Formula; Symmetry; Theory; Remark; Mixing energy relative to BaZrO3 and SrZrO3 in the Pm-3m structure [meV/atom]
cubic BaSrZr2O6; Fm-3m, no. 225; RPBE; doubtful: it includes the strain energy of another functional's geometry; 2.335